Simulation summary

| Crystal | Symmetry | Case | Functional | Remark | Result |
|---|---|---|---|---|---|
| LuMn6Sn6 | P6/mmm | Sb substituting for Sn (site 2 of 3), 1 in 18 | PBEsol+DMFT | - | largest paramagnetic-state d-shell local moment at long times 3.114 Bohr magnetons; largest instantaneous d-electron local moment 3.373 Bohr magnetons |
| Ta2WMoP4 | P-6m2, hexagonal | neutral Ta vacancy, 32-atom simulation cell | PBEsol+DMFT | - | largest paramagnetic-state d-shell local moment at long times 0.116 Bohr magnetons; largest instantaneous d-electron local moment 1.736 Bohr magnetons |
| FeCoSn4 | I422, tetragonal | (100) facet, 12.6 Å thin film | PBEsol+DMFT | - | largest paramagnetic-state d-shell local moment at long times 1.344 Bohr magnetons; largest instantaneous d-electron local moment 2.064 Bohr magnetons; quasiparticle mass enhancement 2.201 |
| MnSe | I-4m2, tetragonal | Al on the Mn site, 1 in every 16 substituted | PBEsol+DMFT | - | largest paramagnetic-state d-shell local moment at long times 4.792 Bohr magnetons; largest instantaneous d-electron local moment 4.814 Bohr magnetons |
| HfMnO4 | P2/c | (010) surface, 10.3 Å film | PBEsol+DMFT | not the ground state | largest paramagnetic-state d-shell local moment at long times 2.927 Bohr magnetons; largest instantaneous d-electron local moment 3.122 Bohr magnetons |
| BiInMn2O6 | R3 | Sb substituting for Bi, 1 in 4 | PBEsol+DMFT | - | largest paramagnetic-state d-shell local moment at long times 4.806 Bohr magnetons; largest instantaneous d-electron local moment 4.825 Bohr magnetons |
| Pd6AgAl2 | Fmmm, orthorhombic | - | PBEsol+DMFT | - | largest paramagnetic-state d-shell local moment at long times 0.017 Bohr magnetons; largest instantaneous d-electron local moment 0.652 Bohr magnetons; quasiparticle mass enhancement 1.024 |
| WPd3Cu2 | P4/mmm, tetragonal | (110) facet, 3.9 Å thin film | PBEsol+DMFT | - | largest paramagnetic-state d-shell local moment at long times 0.017 Bohr magnetons; largest instantaneous d-electron local moment 0.715 Bohr magnetons; quasiparticle mass enhancement 1.012 |
| Pd2P | Fm-3m, cubic | - | PBEsol+DMFT | - | largest paramagnetic-state d-shell local moment at long times 0.029 Bohr magnetons; largest instantaneous d-electron local moment 0.800 Bohr magnetons; quasiparticle mass enhancement 1.043 |
| Ru5Ir4 | I4/mmm | (100) surface, 4.0 Å film | PBEsol+DMFT | - | largest paramagnetic-state d-shell local moment at long times 0.206 Bohr magnetons; largest instantaneous d-electron local moment 1.643 Bohr magnetons; quasiparticle mass enhancement 1.171 |
| Ti3VFe4 | P4/mmm, tetragonal | - | PBEsol+DMFT | - | largest paramagnetic-state d-shell local moment at long times 0.530 Bohr magnetons; largest instantaneous d-electron local moment 1.905 Bohr magnetons |
| MnRhAsO | P4/nmm, tetragonal | Cl on the O site, 1 in every 8 substituted | PBEsol+DMFT | - | largest paramagnetic-state d-shell local moment at long times 4.700 Bohr magnetons; largest instantaneous d-electron local moment 4.730 Bohr magnetons |